LaVO4 (I41/a) by HSE06 → enthalpy of formation -3.12 eV/atom
Hf2TiSi2 (P4/mbm) by r²SCAN → elongation of the equilibrium morphology 1, flatness of the minimum-surface-energy crystal shape 1.02, ⟨γ⟩_Wulff 2.14 J m-2, energy of formation of a 5 nm nanocrystal -0.553 eV/atom, sphericity Ψ of the equilibrium particle shape 0.95
Y3Ge6N11 (P4bm), (100) surface by r²SCAN (remark: a learned potential puts a cut that couldn't be used 0.36 J/m² lower; the crystal distorts in a learned potential) → semi-local DFT electron affinity (EA) 2.02 eV, semi-local DFT ionization potential (IP) 5.30 eV
diopside (CaMgSi2O6) (C2/c) by a search for surface states (r2SCAN) (remark: may differ on a face or cut of like energy) → computed extent of unoccupied surface states into the band gap 0.38 eV, computed extension of filled surface states into the gap from the valence band edge 0.43 eV, computed total in-gap energy width of surface states 0.81 eV
TaBeB (P-6m2), (10-11) slab by BEEF-vdW, on RPBE's structures → BEEF-vdW hydrogen adsorption energy E_ads -1.04 eV, BEEF-vdW-computed energy of adsorption for CO -1.95 eV, ΔE_H* − ΔE_CO* (BEEF-vdW) 0.91 eV
LaPt2Al2 (P4/nmm), (112) slab by the study of adsorption in HSE06+D4 (starting from r2SCAN's structures) → ΔE_ads of O (HSE06-D4) -2.09 eV
Ru63Ir (Fmm2) by r²SCAN → cell volume per atom 13.5 A^3/atom
GdCu5Al7 (Imm2) by r²SCAN → G 82 GPa, Young modulus 200 GPa
CaLaNiFeO6 (Pc) by r²SCAN → net magnetic moment μ 0.50 μ_B/atom
Bi3TeO7 (C2221) by r²SCAN → mass density 8.54 g cm⁻³, E_hull (compound itself excluded from the hull) 136 meV per atom, E_coh per atom 3.78 eV/atom, electronic DOS g(EF) 0.14 per eV per atom
Ruddlesden-Popper Sr2ZrO4 (I4/mmm) by HSE06 → computed smallest direct gap 4.95 eV
ScTa4C4 (I4/m) by r²SCAN → enthalpy of formation -0.78 eV/atom
BiRuTe (P21/c), (100) slab by r2SCAN+rVV10 → semi-local DFT electron affinity (EA) 4.00 eV, semi-local DFT ionization potential (IP) 4.44 eV
Nb3Pt (Fm-3m), (331) slab by r²SCAN → electron work function 4.30 eV
Ca5Ga2N4 (Cmce), (111) surface by r²SCAN → γ_surf 0.93 J m-2
Na3Mn2SbO6 (C2/m), (131) slab by r²SCAN (remark: with the H2O split) → E_ads (H2O, metal/metalloid ion site) -0.77 eV, relative energy of adsorption ΔEad(CO) − ΔEad(H2O) at a surface metal or metalloid ion 0.56 eV